Simulation summary

compound & space group & theory & unit-cell parameter a [Å] & lattice parameter b [Å] & unit-cell edge length c [Å] \\
\hline
ordered W$_{0.25}$Mo$_{0.75}$S$_{0.5}$Se$_{1.5}$ & No. 8 & r²SCAN+D3(BJ) & 26.41 & 3.266 & 5.656 \\